Simulation summary

hybrid DFT (HSE06) predicts that La on Hf's site next to Ta on Hf's site in monoclinic HfO2 (P21/c) (charge -1, spin 1/2, about C1 symmetry, nucleus: Hf with 7 O at 2.06 to 2.26 Å, 3.41 Å from the atom with the most spin) (remark: hardly checked against measurements for such a metal; the isotropic part lacks core polarization) has a principal ¹⁷⁷Hf hyperfine value (smallest in size) of 7.67 MHz, a principal ¹⁷⁷Hf hyperfine value (middle in size) of 7.80 MHz and a principal ¹⁷⁷Hf hyperfine value (largest in size) of 8.60 MHz.